Calculated properties

Crystal, Symmetry, Method, Result
CaNb2O6, No. 147, r2SCAN, ε_inf 4.16; lowest optical phonon frequency ω_opt(Γ) 128 cm^-1; maximum phonon frequency ω_max at Γ (with NAC) 798 cm^-1; lowest polar transverse optical phonon frequency ω_TO 187 cm^-1; static birefringence Δn(0) 2.26
cubic perovskite BaSiO3, -, r2SCAN0, computed energy gap 4.70 eV